Li4ThTe4 in No. 164; r2SCAN+D4 with the gap of HSE06, with independent particles; film's extinction coefficient k at 248 nm: 0.87; film's refractive index n at 248 nm: 2.97
Pt2ThSe4 in I41/a; r2SCAN with the gap of HSE06, with independent particles; film's extinction coefficient k at 248 nm: 1.73; film's refractive index n at 248 nm: 2.89
Li5Ag2CuMg4Ge4Te16 in No. 3; r2SCAN with the gap of HSE06, with independent particles; film's extinction coefficient k at 248 nm: 1.55; film's refractive index n at 248 nm: 2.82
LiZnTiVN4 in No. 7; r2SCAN with the gap of HSE06, with independent particles; film's extinction coefficient k at 248 nm: 1.49; film's refractive index n at 248 nm: 2.75